We ran r²SCAN on r²SCAN+rVV10 geometries on an O atom (bonded to C and Al; accepting 2 H bonds from O) of intact adsorbed AlMe2(OiPr) on 4H-SiC(0001), with one OH on each top Si atom (coverage 1.02 per nm²) (remark: an idealized termination) and found that its Bader atomic charge q(O) in the electronic ground state is -1.35 e, its final-state partial charge on O from Bader analysis, including the charge of the core hole is -0.79 e and its adsorbate Bader electron gain in the core-hole state (overstates charge transfer) is 0.14. When a defect pair of a fluorine atom occupying an oxygen lattice site and a silicon atom occupying an yttrium lattice site (FO–SiY) in cubic yttrium oxide [#206] (charge 0, C1 symmetry, local vibrational mode: the highest of 3) is calculated with RPBE at r²SCAN's lattice (remark: its lab check passed, but had no case like this), the harmonic vibrational frequency is 737 cm-1.